Calculated properties

Within r²SCAN+D3(BJ)-ATM, Cs₂SrZn₂S₄(010) (C2/m, monoclinic) (6.1 Å slab) is found to have an ionisation energy of 3.58 eV.
Te substituting for S (site 1 of 3) in a sheet of Pt2S3Se (16.7% Te) was studied in DFT (PBEsol) (remark: doubtful), where its ionisation energy equals 5.49 eV.
CsNaTe(100) (P4/nmm, tetragonal) (5.2 Å slab) was studied in DFT (PBEsol), where its ionisation energy equals 2.95 eV.
An atomically thin sheet of BiSb₃SeTe₅ was studied in DFT (PBEsol) (remark: doubtful), where its ionisation energy equals 5.01 eV.
An atomically thin sheet of AuInTe₂ (Pccm, orthorhombic) (2 layers thick) was studied in HISS, where its ionisation energy equals 6.19 eV.
SrTiF₆(110) (Fm-3m, cubic) (9.1 Å slab) was studied in optB88-vdW, where its ionisation energy equals 8.08 eV.
Within r2SCAN meta-GGA, Cs₂SnZn₂Te₄(010) (C2/m, monoclinic) (4.5 Å slab) is found to have an ionisation energy of 4.37 eV.
Rb₂AgCl₇(100) (C2/m, monoclinic) (10.0 Å slab) was studied in MGGAC, where its ionisation energy equals 6.53 eV.